Simulation summary

- rutile GeO2 (P42/mnm) with Ta on 6.25% of the Ge sites (2.2×10²¹ cm⁻³), periodic array of neutral dopants, at the undoped r2SCAN lattice, no spin-orbit coupling: HSE06 on r2SCAN geometries (remark: not checked against measurements) mean energy of the lowest majority-spin Ta d level in the conduction band (above the valence band edge) 5.93 eV, bottom of the lowest majority-spin Ta d level in the conduction band (above the valence band edge) 5.78 eV, top of the lowest majority-spin Ta d level in the conduction band (above the valence band edge) 6.06 eV, filling of the lowest majority-spin Ta d level in the conduction band 0.0 %, share on Ta of the lowest majority-spin Ta d level in the conduction band 61 %